DFT results

Sn4Ni2Pd (space group R-3m), (0001)-oriented surface, 8.9 Å thick film by AM05 (remark: doubtful: it includes the strain energy of another functional's geometry) -> surface energy 1.0 J/m2
AgCo2 (space group P-3m1), (10-10)-oriented surface, 9.1 Å thick film by r2SCAN -> magnetic moment per atom 1.3 μ_B/atom
zinc-blende ZnPo, (110)-oriented surface, 11.1 Å thick film by r2SCAN -> VBM depth below vacuum 4.9 eV
Zn5HgMg2S8 (space group P3m1), neutral vacancy on the S sublattice (VS) (site 8 of 8), 64-atom cell, μi = μi(pure element) by vdW-DF (remark: doubtful: it includes the strain energy of another functional's geometry) -> formation enthalpy 3.8 eV